Calculated properties

formula & case & method & remark & result \\
\hline
(0001) surface of β-Si₃N₄ bearing 6.0 NH₂ and 6.0 NH per square nanometer & band of the symmetric Si-N stretch of NH bonded to two Si (mixed with the rock of SiH3 bonded to N; skeletal bend at SiH3 bonded to N; one mode per cell) at the reacting site after the step N-H* + SiH3(NiPr2) → N-SiH3* + HNiPr2, simulation cell of 1.5 nm² & rev-vdW-DF2 & the product may have lower forms & avg. bond length (stretching bonds) 1.729 Å \\
α-cristobalite SiO₂(101) slab bearing 4.9 single silanols (≡Si-OH) per square nanometer of surface & band of the O-H stretch of weakly hydrogen-bonded OH bonded to Si (the lower in wavenumber of 2 such; one mode per cell) at the reacting site before the step O-H* + BCl3 → O-BCl2* + HCl, simulation cell of 1.6 nm² & r2SCAN+rVV10 & - & avg. bond length (stretching bonds) 0.968 Å; interatomic force constant along the bond axis, from the Cartesian Hessian 47.1 eV/Å²; H-bond length d(H···O) 2.30 Å \\
bare silicon (001) surface with a 2×1 reconstruction & band of the Ge-Si stretch of SiH bonded to two Cl and Ge (one mode per cell) at the reacting site after the step SiH2Cl2(g) → SiHCl2* + H* (at neighbouring atoms of two dimers in one row (bare Ge and bare Ge)), simulation cell of 2.4 nm² & rev-vdW-DF2 & the product may have lower forms & avg. bond length (stretching bonds) 2.375 Å \\
a-InGaZnO₄ surface at a coverage of 6.9 OH/nm² & band of the C-H stretch of CH bonded to two C and O (one mode per cell) at the reacting site before the step O-AlMe(OiPr)* + H2O → O-Al(OH)(OiPr)* + CH4 (earlier: AlMe2(OiPr) monomer binds at O-H and loses Me as CH4), simulation cell of 1.2 nm² & r2SCAN+rVV10 & one small patch, and a learned potential made the glass & avg. bond length (stretching bonds) 1.098 Å; interatomic force constant along the bond axis, from the Cartesian Hessian 28.5 eV/Å² \\